DFT results

Task: estimate the r²SCAN result for a Zn atom (bonded to 4 O; 3.11 Å from the defect) at an O vacancy holding one H (charge +1; as H on metal; the missing O was bonded to 1 In and 2 Ga; nearest metals Ga at 1.9 Å, Ga at 2.1 Å, In at 2.3 Å, Zn at 2.8 Å and Zn at 3.1 Å) in InGaZnO₄ (amorphous) (remark: not checked against measurements; a learned potential made the glass; includes a lasting rearrangement of the glass; without the cell's charged background, about 0.2 eV higher per unit of positive charge; with the core hole its sign may differ).
Answer: initial-state ΔBE(Zn 1s) vs. the Zn mean in the defect-free film 0.16 eV and Zn 1s binding energy shift in the initial-state approximation, relative to the same atom without the defect 0.10 eV